Simulation summary

A Pt atom (in C9H15Pt; bonded to 8 C) of the adsorbed product of the step Pt(MeCp)Me3 → C9H15Pt* + H* (Pt(MeCp)Me3 dissociates at a C-H bond of the ring's methyl) on pristine Ru(0001) (coverage 0.99 per nm²) was studied in r²SCAN+rVV10 (remark: the product may have lower forms), where its shortest bond length Pt-C equals 2.04 Å, its longest bond length Pt-C equals 2.48 Å and its height above the adsorbate-free surface's top heavy atom equals 4.3 Å.